Computed values

Crystal & Case & Method & Remark & Result \\
\hline
CHCHC* dissociation to CCHC* + H* on N/Rh(111) with 4.0 N atoms/nm² & periodic surface cell of 1.01 square nanometres & rev-vdW-DF2 & this method missed its lab check on clean surfaces' barriers; the layer rearranges into a higher form than its reference, and a lower one may exist & barrier height from the adsorbed reactant to the transition state 0.90 eV; reverse activation energy relative to the separately adsorbed products 0.37 eV; ΔETS relative to the clean surface (gas-phase reference for both) 0.54 eV \\
the reaction Ru(EtCp)2* → Ru(cyclo[C(CH2CH2)CHCHCHCH])(EtCp)* + H* on Ru(10-11) & - & rev-vdW-DF2 & this method missed its lab check & barrier height from the adsorbed reactant to the transition state 0.77 eV; apparent activation energy relative to the gas-phase reactant -0.89 eV \\
CHCHCHCC* decomposition to CCHCHCC* + H* over Mo/N-terminated β-Mo₂N(001) & - & rev-vdW-DF2 & this method missed its lab check & barrier height from the adsorbed reactant to the transition state 0.97 eV \\
decomposition of surface-bound BH₂OC(CH₃)(CHC(CH₃)(O)) to adsorbed acetylacetonate and adsorbed BH₂ on molybdenum (111) & acac: acetylacetonate & r²SCAN+rVV10//rev-vdW-DF2 & the same calculation in rev-vdW-DF2 missed its lab check & barrier height from the adsorbed reactant to the transition state 0.33 eV; apparent activation energy relative to the gas-phase reactant -3.16 eV \\
the reaction CH3CH(CH3)NCHCHNC(CH2)CH3* → CH3CH(CH3)NCHCHNC(CH)CH3* + H* on Al/Ni-terminated NiAl(110) & - & RPBE//rev-vdW-DF2 & - & barrier height from the adsorbed reactant to the transition state 0.61 eV; apparent activation energy relative to the gas-phase reactant 0.58 eV \\
CHCHCCHCH* → CHCHC* + C₂H₂* reaction on nickel-terminated δ-Ni₂Si(100) (axes b < a < c) & - & r²SCAN+rVV10//rev-vdW-DF2 & the same calculation in rev-vdW-DF2 missed its lab check & barrier height from the adsorbed reactant to the transition state 1.32 eV \\
reaction SiH2N(CH3)2* → N(CH3)2* + SiH2* on Si/Ti-terminated C54-TiSi2(131) (axes a < b < c) & - & RPBE//rev-vdW-DF2 & - & barrier height from the adsorbed reactant to the transition state 0.25 eV \\
the reaction IrO(MeCp)* → Ir(MeCp)* + O* on Ir(211) & - & r²SCAN+rVV10//rev-vdW-DF2 & the same calculation in rev-vdW-DF2 missed its lab check & barrier height from the adsorbed reactant to the transition state 0.40 eV \\
reaction Ni(CH3CH(CH3)NC(CH2)NCH(CH3)CH3)(iPr-amd)* → Ni(iPr-amd)* + CH3CH(CH3)NC(CH2)NCH(CH3)CH3* on Ni/Si-terminated NiSi(111) & iPr-amd: N,N'-diisopropylacetamidinate & r²SCAN+rVV10//rev-vdW-DF2 & the same calculation in rev-vdW-DF2 missed its lab check; the barrier may be far too high, as the path may not begin at the reactant's lowest pose & barrier height from the adsorbed reactant to the transition state 0.80 eV \\
the reaction Rh(CH2CHCH2)2* → Rh(CH2CHCH2)(CH2CCH2)* + H* on Si-terminated MnP-type RhSi(011) (axes b < a < c) & - & RPBE//rev-vdW-DF2 & the barrier may be too low, as DFT didn't follow the whole path & barrier height from the adsorbed reactant to the transition state 1.21 eV \\
the reaction SiIOH* → SiOH* + I* on Si-terminated tetragonal MoSi2(112) & - & r²SCAN+rVV10//rev-vdW-DF2 & the same calculation in rev-vdW-DF2 missed its lab check & barrier height from the adsorbed reactant to the transition state 0.13 eV \\
reaction Al(CH3CH(CH2)CH3)2(Me-amd)* → Al(CH3CH(CH2)CH3)(Me-amd)* + CH3CH(CH2)CH3* on Al-terminated θ-CuAl2(001) & Me-amd: N,N'-dimethylacetamidinate & rev-vdW-DF2 & this method missed its lab check & barrier height from the adsorbed reactant to the transition state 0.70 eV; apparent activation energy relative to the gas-phase reactant -1.22 eV \\
splitting of CH₂CN* into CH₂* and CN* on the NiSi₂(111) surface with silicon as the outermost layer & - & rev-vdW-DF2 & this method missed its lab check & barrier height from the adsorbed reactant to the transition state 1.65 eV \\
hydrogen transfer from adsorbed SiH₃CH₃ to the Si-terminated HfSi(210) surface (b < c < a setting) to form adsorbed SiH₂CH₃ & - & RPBE//rev-vdW-DF2 & - & barrier height from the adsorbed reactant to the transition state 0.20 eV; apparent activation energy relative to the gas-phase reactant -0.29 eV \\